Relaxed structures from a DFT study of Be on In's site at the P core of the Lomer edge dislocation in InP (F-43m)

They can include metastable forms and reference structures, such as a clean host or a free molecule. Learned potentials proposed many of the starting structures, and made any amorphous part.

The defect in the dipole's cell (BeIn279P280, charge -1), relaxed in r2SCAN:
560
Lattice="20.6708 -20.9767 -2.0937 20.6722 20.9767 2.0832 0 0 16.707" pbc="T T T"
In 13.083 -12.535 -0.089
In 20.695 -18.761 -0.007
P 22.856 -17.259 -0.006
P 18.72 -17.212 -0.005
In 21.249 -12.776 -0.008
In 25.39 -12.802 -0.007
In 17.187 -12.649 -0.012
P 23.339 -11.264 -0.007
P 27.551 -11.346 -0.008
P 19.269 -11.207 -0.007
P 11.022 -11.103 -0.005
P 15.179 -11.147 -0.026
In 8.953 -6.923 -0.005
In 13.091 -6.922 -0.004
In 17.179 -6.844 -0.004
In 21.198 -6.743 -0.006
In 25.359 -6.731 -0.007
In 29.584 -6.645 -0.008
In 33.804 -6.645 -0.009
P 11.022 -5.536 -0.003
P 6.935 -5.436 -0.004
P 15.109 -5.436 -0.002
P 19.118 -5.237 -0.004
P 23.235 -5.226 -0.006
P 27.417 -5.168 -0.008
P 35.97 -5.169 -0.009
P 31.694 -5.054 -0.008
In 9.653 -1.227 -0.003
In 12.392 -1.227 -0.002
In 1.567 -0.769 -0.001
In 5.724 -0.849 -0.002
In 16.32 -0.849 -0.004
In 20.477 -0.769 -0.005
In 24.692 -0.731 -0.006
In 38.695 -0.73 -0.01
In 28.984 -0.63 -0.007
In 34.403 -0.63 -0.009
P 31.694 4.614 1.825
In 29.966 2.857 2.039
In 33.422 2.857 2.04
In 29.633 8.441 1.995
P 20.231 -20.211 2.082
In 23.119 -15.783 2.082
In 18.994 -15.742 2.081
P 21.107 -14.25 2.082
P 25.279 -14.311 2.082
P 17.114 -14.078 2.082
In 19.285 -9.759 2.081
In 23.359 -9.759 2.081
In 27.547 -9.794 2.081
In 11.022 -9.706 2.075
In 15.19 -9.733 2.06
P 8.926 -8.329 2.083
P 13.118 -8.328 2.083
P 17.246 -8.279 2.076
P 25.449 -8.254 2.081
P 21.306 -8.223 2.082
P 29.621 -8.202 2.081
In 11.022 -4.13 2.086
In 7.065 -4.02 2.084
In 14.979 -4.02 2.087
In 18.894 -3.772 2.084
In 23.017 -3.739 2.082
In 27.269 -3.652 2.082
In 36.118 -3.652 2.081
In 31.694 -3.499 2.081
P 9.072 -2.577 2.085
P 12.972 -2.578 2.087
P 5.256 -2.282 2.087
P 16.788 -2.282 2.084
P 20.878 -2.226 2.083
P 25.047 -2.206 2.082
P 38.34 -2.206 2.078
P 29.368 -2.105 2.083
P 34.019 -2.105 2.081
In 8.502 2.007 2.086
In 13.542 2.007 2.085
In 4.208 2.182 2.087
In 17.837 2.182 2.083
In 22.02 2.216 2.081
In 26.124 2.26 2.079
In 37.263 2.261 2.075
P 11.022 3.209 2.085
P 6.457 3.612 2.087
P 15.587 3.612 2.084
P 19.859 3.717 2.084
P 23.995 3.764 2.083
P 27.81 4.087 2.072
P 35.577 4.089 2.071
In 8.943 8.012 2.086
In 13.103 8.012 2.085
In 17.326 8.174 2.083
In 21.467 8.2 2.08
In 25.529 8.327 2.073
P 11.023 9.609 2.085
P 15.165 9.63 2.084
P 19.377 9.712 2.083
P 23.447 9.77 2.079
P 27.537 9.829 2.058
In 25.537 14.133 2.081
In 17.358 14.246 2.084
In 21.518 14.234 2.082
P 23.598 15.74 2.082
P 19.481 15.751 2.083
In 31.694 5.778 4.037
P 30.578 1.436 4.132
P 32.81 1.436 4.133
P 29.607 7.13 4.148
P 33.78 7.13 4.147
In 27.525 11.243 4.144
In 20.7 -18.763 4.17
P 22.86 -17.26 4.17
P 18.728 -17.209 4.171
In 21.258 -12.773 4.17
In 25.394 -12.801 4.17
In 17.201 -12.647 4.17
In 13.117 -12.47 4.157
P 23.345 -11.261 4.171
P 27.554 -11.345 4.17
P 19.279 -11.202 4.172
P 11.022 -11.097 4.172
P 15.218 -11.11 4.168
In 8.951 -6.926 4.171
In 13.092 -6.925 4.171
In 17.176 -6.852 4.165
In 21.197 -6.744 4.17
In 25.358 -6.731 4.17
In 29.584 -6.644 4.169
In 33.803 -6.645 4.169
P 11.022 -5.541 4.173
P 6.935 -5.438 4.172
P 15.109 -5.438 4.174
P 19.114 -5.242 4.169
P 23.234 -5.227 4.17
P 27.417 -5.169 4.17
P 35.97 -5.169 4.169
P 31.694 -5.053 4.17
In 9.653 -1.228 4.174
In 12.392 -1.228 4.176
In 1.567 -0.77 4.176
In 5.724 -0.85 4.175
In 16.32 -0.85 4.173
In 20.476 -0.77 4.172
In 24.691 -0.731 4.169
In 38.696 -0.73 4.165
In 28.988 -0.605 4.157
In 34.399 -0.605 4.155
P 7.935 0.616 4.174
P 14.108 0.616 4.174
P 3.754 0.735 4.176
P 18.29 0.735 4.171
P 22.484 0.765 4.17
P 26.701 0.833 4.169
P 36.687 0.834 4.165
In 11.022 4.805 4.174
In 6.652 5.105 4.175
In 15.393 5.105 4.173
In 19.596 5.193 4.172
In 23.722 5.234 4.169
In 27.709 5.516 4.161
In 35.679 5.517 4.16
P 8.92 6.446 4.174
P 13.125 6.445 4.173
P 17.437 6.666 4.172
P 21.609 6.726 4.171
P 25.601 6.898 4.167
In 11.023 11.174 4.174
In 15.169 11.183 4.173
In 19.358 11.217 4.171
In 23.431 11.217 4.167
P 17.267 12.723 4.172
P 25.47 12.697 4.161
P 13.095 12.774 4.174
P 21.41 12.754 4.17
In 19.699 17.238 4.172
In 23.822 17.205 4.17
P 21.838 18.751 4.171
P 29.371 -2.089 6.249
P 34.016 -2.089 6.247
In 29.928 2.783 6.247
In 33.461 2.784 6.247
P 31.694 4.506 6.21
In 29.599 8.507 6.241
In 25.54 14.124 6.25
P 20.233 -20.212 6.259
In 23.122 -15.784 6.259
In 18.999 -15.742 6.26
P 25.28 -14.311 6.259
P 21.11 -14.249 6.259
P 17.118 -14.078 6.261
In 19.291 -9.757 6.261
In 23.362 -9.757 6.26
In 27.549 -9.793 6.258
In 11.022 -9.7 6.262
In 15.207 -9.71 6.261
P 8.924 -8.327 6.262
P 13.12 -8.327 6.262
P 17.262 -8.265 6.261
P 25.452 -8.252 6.26
P 21.311 -8.221 6.26
P 29.622 -8.201 6.258
In 11.022 -4.134 6.262
In 7.064 -4.022 6.261
In 14.98 -4.023 6.263
In 18.892 -3.778 6.261
In 23.017 -3.739 6.259
In 27.272 -3.645 6.254
In 36.115 -3.645 6.253
In 31.694 -3.492 6.255
P 9.072 -2.581 6.261
P 12.972 -2.582 6.263
P 5.256 -2.284 6.263
P 16.788 -2.284 6.261
P 20.875 -2.23 6.259
P 25.046 -2.205 6.258
P 38.34 -2.204 6.254
In 8.503 2.007 6.262
In 13.541 2.007 6.262
In 4.21 2.181 6.264
In 17.834 2.18 6.26
In 22.016 2.213 6.259
In 26.112 2.258 6.257
In 37.276 2.259 6.254
P 11.022 3.209 6.262
P 6.458 3.612 6.264
P 15.586 3.612 6.261
P 19.856 3.717 6.26
P 23.987 3.767 6.259
P 27.81 4.081 6.255
P 35.578 4.082 6.253
In 8.944 8.013 6.263
In 13.101 8.012 6.262
In 17.322 8.175 6.26
In 21.458 8.203 6.258
In 25.515 8.329 6.255
P 11.023 9.61 6.263
P 15.162 9.631 6.261
P 19.371 9.715 6.26
P 23.437 9.774 6.258
P 27.498 9.866 6.253
In 17.358 14.245 6.261
In 21.519 14.233 6.258
P 23.602 15.735 6.256
P 19.482 15.75 6.26
In 20.7 -18.764 8.348
P 22.86 -17.26 8.347
P 18.728 -17.209 8.348
In 21.258 -12.774 8.349
In 25.394 -12.802 8.348
P 23.345 -11.261 8.348
P 27.554 -11.345 8.346
P 19.279 -11.203 8.349
In 21.198 -6.743 8.349
In 25.361 -6.727 8.347
In 29.584 -6.641 8.346
In 33.803 -6.641 8.345
P 23.235 -5.225 8.348
P 27.42 -5.161 8.346
P 35.967 -5.161 8.345
P 31.694 -5.047 8.345
In 9.653 -1.228 8.348
In 16.32 -0.85 8.349
In 20.476 -0.771 8.347
In 24.69 -0.731 8.347
In 38.697 -0.731 8.343
In 28.979 -0.626 8.346
In 34.409 -0.626 8.344
P 14.108 0.616 8.35
P 18.29 0.734 8.348
P 22.483 0.765 8.347
P 26.701 0.833 8.347
P 36.687 0.834 8.343
P 30.578 1.404 8.345
P 32.81 1.404 8.345
In 15.392 5.104 8.349
In 19.594 5.193 8.348
In 23.717 5.234 8.348
In 27.7 5.51 8.346
In 35.688 5.511 8.344
In 31.694 5.813 8.345
P 17.436 6.666 8.349
P 21.606 6.727 8.348
P 25.598 6.898 8.346
P 29.594 7.134 8.345
P 33.793 7.135 8.344
In 19.354 11.219 8.349
In 23.425 11.219 8.347
In 27.508 11.266 8.346
P 25.454 12.712 8.346
P 21.405 12.756 8.348
In 19.699 17.238 8.348
In 23.824 17.198 8.346
P 21.841 18.747 8.347
In 17.201 -12.647 8.352
In 13.117 -12.469 8.365
P 11.022 -11.097 8.352
P 15.218 -11.11 8.354
In 8.951 -6.925 8.353
In 13.092 -6.925 8.353
In 17.176 -6.852 8.358
P 11.022 -5.54 8.351
P 6.935 -5.438 8.35
P 15.109 -5.438 8.352
P 19.115 -5.242 8.352
In 12.392 -1.228 8.35
In 5.724 -0.85 8.351
In 1.569 -0.771 8.351
P 7.936 0.616 8.35
P 3.754 0.734 8.352
In 11.022 4.805 8.351
In 6.653 5.104 8.352
P 8.92 6.445 8.351
P 13.124 6.445 8.35
In 11.023 11.174 8.351
In 15.168 11.184 8.35
P 17.264 12.725 8.351
P 13.094 12.776 8.351
P 20.231 -20.21 10.438
In 23.119 -15.784 10.436
In 18.994 -15.742 10.438
P 21.107 -14.251 10.437
P 25.279 -14.311 10.436
P 17.114 -14.078 10.44
In 19.286 -9.759 10.44
In 23.359 -9.759 10.436
In 27.547 -9.793 10.435
In 11.022 -9.705 10.448
P 8.925 -8.329 10.441
P 13.118 -8.328 10.441
P 17.246 -8.279 10.447
P 25.45 -8.253 10.434
P 21.307 -8.223 10.438
P 29.621 -8.201 10.433
In 11.022 -4.13 10.438
In 7.065 -4.02 10.438
In 14.979 -4.02 10.44
In 18.895 -3.772 10.437
In 23.018 -3.737 10.436
In 27.273 -3.645 10.438
In 36.115 -3.645 10.436
In 31.694 -3.492 10.435
P 9.072 -2.577 10.437
P 12.972 -2.578 10.439
P 5.256 -2.282 10.44
P 16.788 -2.282 10.438
P 20.878 -2.226 10.437
P 25.047 -2.204 10.436
P 38.34 -2.204 10.432
P 29.371 -2.089 10.443
P 34.016 -2.089 10.442
In 8.503 2.007 10.439
In 13.541 2.007 10.438
In 4.21 2.18 10.441
In 17.834 2.18 10.437
In 22.016 2.213 10.436
In 26.112 2.258 10.436
In 37.276 2.259 10.433
In 29.927 2.783 10.443
In 33.461 2.784 10.443
P 11.022 3.209 10.439
P 6.458 3.612 10.44
P 15.586 3.611 10.437
P 19.856 3.716 10.437
P 23.987 3.767 10.436
P 27.81 4.081 10.437
P 35.578 4.082 10.435
In 8.944 8.012 10.44
In 13.101 8.012 10.439
In 17.322 8.175 10.438
In 21.459 8.203 10.437
In 25.515 8.329 10.437
In 29.598 8.507 10.449
P 11.023 9.609 10.439
P 15.162 9.631 10.438
P 19.371 9.715 10.437
P 23.437 9.774 10.436
P 27.498 9.866 10.439
In 25.54 14.125 10.442
In 17.355 14.25 10.438
In 21.518 14.234 10.437
P 23.601 15.735 10.438
P 19.481 15.751 10.437
In 15.191 -9.733 10.463
P 31.694 4.506 10.48
In 20.695 -18.76 12.527
P 22.856 -17.259 12.524
P 18.72 -17.211 12.525
In 21.249 -12.776 12.527
In 25.39 -12.802 12.525
In 17.187 -12.649 12.534
P 23.339 -11.263 12.524
P 27.551 -11.346 12.523
P 19.269 -11.207 12.528
P 11.022 -11.103 12.528
P 15.179 -11.147 12.549
In 8.953 -6.923 12.528
In 13.091 -6.922 12.529
In 17.18 -6.844 12.527
In 21.198 -6.743 12.525
In 25.358 -6.731 12.522
In 29.584 -6.644 12.522
In 33.803 -6.645 12.521
P 11.022 -5.536 12.527
P 6.935 -5.436 12.526
P 15.109 -5.436 12.528
P 19.118 -5.237 12.526
P 23.235 -5.226 12.524
P 27.417 -5.169 12.522
P 35.97 -5.169 12.52
P 31.694 -5.053 12.521
In 9.653 -1.227 12.526
In 12.392 -1.227 12.528
In 1.567 -0.768 12.53
In 5.724 -0.849 12.529
In 16.32 -0.849 12.526
In 20.477 -0.769 12.526
In 24.692 -0.73 12.525
In 38.696 -0.73 12.522
In 28.988 -0.605 12.535
In 34.399 -0.605 12.533
P 7.935 0.617 12.528
P 14.108 0.617 12.527
P 3.753 0.736 12.53
P 18.291 0.735 12.526
P 22.484 0.767 12.525
P 26.701 0.834 12.525
P 36.687 0.835 12.521
In 11.022 4.805 12.527
In 6.652 5.104 12.529
In 15.393 5.104 12.526
In 19.596 5.193 12.525
In 23.722 5.234 12.526
In 27.709 5.516 12.53
In 35.679 5.517 12.529
P 8.92 6.445 12.528
P 13.125 6.445 12.527
P 17.437 6.665 12.526
P 21.609 6.726 12.525
P 25.601 6.898 12.525
P 29.607 7.13 12.542
P 33.781 7.131 12.541
In 11.023 11.174 12.527
In 15.169 11.183 12.526
In 19.357 11.218 12.526
In 23.43 11.218 12.527
In 27.525 11.243 12.548
P 17.266 12.724 12.525
P 25.469 12.698 12.531
P 13.095 12.775 12.526
P 21.409 12.754 12.525
In 19.698 17.239 12.526
In 23.821 17.205 12.524
P 21.838 18.751 12.524
In 13.083 -12.535 12.612
P 30.578 1.436 12.558
P 32.81 1.437 12.557
In 31.694 5.779 12.653
P 20.23 -20.211 14.613
In 23.102 -15.781 14.613
In 18.951 -15.738 14.614
P 21.08 -14.255 14.613
P 25.268 -14.312 14.612
P 17.053 -14.087 14.614
In 19.288 -9.758 14.614
In 23.36 -9.759 14.612
In 27.547 -9.794 14.611
In 11.022 -9.705 14.615
In 15.205 -9.714 14.615
P 8.924 -8.326 14.615
P 13.119 -8.325 14.616
P 17.258 -8.266 14.615
P 25.45 -8.253 14.611
P 21.309 -8.222 14.613
P 29.621 -8.202 14.61
In 11.022 -4.129 14.616
In 7.065 -4.02 14.614
In 14.979 -4.02 14.617
In 18.894 -3.772 14.614
In 23.017 -3.738 14.612
In 27.269 -3.652 14.61
In 36.118 -3.652 14.608
In 31.694 -3.498 14.61
P 9.072 -2.577 14.615
P 12.972 -2.577 14.617
P 5.256 -2.282 14.617
P 16.788 -2.282 14.615
P 20.878 -2.226 14.614
P 25.047 -2.206 14.612
P 38.34 -2.206 14.609
P 29.368 -2.105 14.609
P 34.019 -2.105 14.608
In 8.502 2.008 14.617
In 13.542 2.008 14.616
In 4.207 2.182 14.619
In 17.837 2.182 14.614
In 22.02 2.216 14.615
In 26.124 2.259 14.615
In 37.263 2.26 14.612
P 11.022 3.209 14.616
P 6.457 3.612 14.618
P 15.588 3.612 14.615
P 19.859 3.717 14.614
P 23.996 3.764 14.613
P 27.81 4.087 14.619
P 35.577 4.089 14.618
In 8.943 8.012 14.616
In 13.103 8.012 14.615
In 17.326 8.174 14.615
In 21.467 8.2 14.615
In 25.529 8.328 14.62
P 11.023 9.609 14.616
P 15.165 9.63 14.615
P 19.377 9.713 14.614
P 23.447 9.77 14.614
P 27.537 9.829 14.633
In 25.536 14.133 14.611
In 17.358 14.245 14.614
In 21.518 14.234 14.613
P 23.598 15.74 14.612
P 19.481 15.751 14.613
In 29.966 2.857 14.651
In 33.422 2.858 14.65
In 29.634 8.441 14.695
P 31.694 4.615 14.865
P 7.935 0.616 16.705
P 14.109 0.617 16.704
P 3.753 0.735 16.706
P 18.291 0.735 16.702
P 22.485 0.765 16.701
P 26.705 0.827 16.701
P 36.683 0.828 16.697
P 30.579 1.386 16.699
P 32.809 1.386 16.699
In 11.022 4.806 16.704
In 6.646 5.105 16.706
In 15.399 5.105 16.703
In 19.614 5.195 16.702
In 23.766 5.238 16.701
In 27.817 5.555 16.699
In 35.572 5.557 16.698
Be 31.695 5.784 16.699
P 8.917 6.445 16.705
P 13.128 6.445 16.704
P 17.448 6.664 16.702
P 21.636 6.721 16.701
P 25.663 6.888 16.7
P 29.882 6.953 16.699
P 33.507 6.954 16.698
In 11.023 11.174 16.704
In 15.169 11.183 16.703
In 19.357 11.217 16.702
In 23.428 11.219 16.7
In 27.511 11.262 16.699
P 17.266 12.723 16.702
P 25.457 12.711 16.7
P 13.095 12.774 16.703
P 21.407 12.755 16.701
In 19.699 17.239 16.702
In 23.822 17.205 16.7
P 21.838 18.751 16.701
